Formula, Symmetry, System, Method, Remark, Result
product complex of the gas-phase ligand exchange Cu(iPr-amd) + AlI3 → CuI + Al(iPr-amd)I2, -, "singlet; iPr-amd: N,N'-diisopropylacetamidinate", r²SCAN-D4//ωB97X-D3(BJ), not checked against measurements, H − H(separated reactants) at 298 K -351.7 kJ mol⁻¹
aluminum nitride (AlN), -, "substitutional Hf impurity at the Al site next to a substitutional Ti impurity at the Al site, charge +1, spin 1/2, about Cs symmetry, nucleus: Ti with 4 N at 1.94 to 2.08 Å, part of the defect and with the most spin", r²SCAN on HSE06 geometries, not checked against measurements, ⁴⁷Ti QCC -27.7 MHz
iron (Fe), "Im3̄m, No. 229", "Ta_Fe at the 1/2⟨111⟩ screw dislocation, Burgers vector 1/2⟨111⟩, line along ⟨111⟩, one defect per 7.4 Å of line", RPBE, -, dNN(Ta) in the bulk 2.52 Å; Löwdin charge of Ta in the bulk -0.20 e
"Ru(acac)2(CO)₂* -> Ru(CH₃C(O)CHC(CH₂)O)(acac)(CO)₂* + H* on Ru(101̄5), Al precoverage 5.9 per nm²", -, "1.69 nm² cell, acac: acetylacetonate", r²SCAN+rVV10//rev-vdW-DF2, the same calculation in rev-vdW-DF2 missed its lab check on clean surfaces' barriers; the clean surface was searched harder than the layer; the clean surface's value is doubtful; it binds differently on the clean surface, "change in apparent activation energy relative to the clean surface, both measured from the gas phase -0.57 eV"